Computed values

* FeAl2B2 (P4/mbm, tetragonal): rMS-RPBEl density of states N(E) averaged over approximately EF ± 0.4 eV 0.316 states/eV per atom, spin polarisation in the vicinity of the Fermi level 13.36 %, highest spin moment of any atom 0.291 μB
* Sc4IrBi2 (I4/mcm), (101) surface, 12.3 Å film: MACE-MPA-0 (machine-learned potential) γ_surf 0.95 J/m^2